Simulation summary

We ran r2SCAN ΔSCF on a substitutional Te dopant complexed with the Cl interstitial in Si-I (charge +1, atom: Te with 6 Si at 2.54 to 3.04 Å and 1 Cl at 2.73 Å, part of the defect) (remark: such values missed their lab check, which had only other elements; one k-point can split like atoms by about 0.3 eV) and found that its core-level Te 3d binding-energy shift (relative to Te on Si's site at charge +2) is -1.35 eV, its initial-state part of the Te 3d shift (relative to Te on Si's site at charge +2) is -1.24 eV and its final-state (screening) part of the Te 3d shift (relative to Te on Si's site at charge +2) is -0.11 eV.